When WCl5 adsorbed on bare GaN(10-10) (coverage 1.01 per nm², intact) is calculated with r²SCAN+rVV10 (remark: at best metastable, as a reacted form is lower in r2SCAN+rVV10), the shortest bond length between an Cl atom of the adsorbate and an Ga atom of the surface is 2.26 Å, the shortest bond length between an W atom of the adsorbate and an N atom of the surface is 2.07 Å and the maximum change in W–Cl bond length upon adsorption is 0.386 Å.